Calculated properties

Ge3 La2 Ni4 Sn1 in #115 by r²SCAN => interband imaginary permittivity ε″ at 3 eV 10, interband imaginary permittivity ε″ at 5 eV 8.9
YSc2In9 in P4/mmm by r²SCAN => interband imaginary permittivity ε″ at 0.5 eV 45, interband imaginary permittivity ε″ at 0.75 eV 21, interband imaginary permittivity ε″ at 1 eV 41, interband imaginary permittivity ε″ at 1.25 eV 43, interband imaginary permittivity ε″ at 1.5 eV 40, interband imaginary permittivity ε″ at 2 eV 27
Nb1 Zr2 in #129 by r²SCAN => interband imaginary permittivity ε″ at 3 eV 16, interband imaginary permittivity ε″ at 5 eV 11
Cu2 Pd1 Rh1 Sc4 in #166 by r²SCAN => interband imaginary permittivity ε″ at 3 eV 6.7, interband imaginary permittivity ε″ at 5 eV 11